rSCAN predicts that CaFe3O4 in Pm-3m (remark: doubtful: it includes the strain energy of another functional's geometry) has a CaO–FeO mixing energy (Fm-3m endmembers as reference) of 116.1 meV atom⁻¹.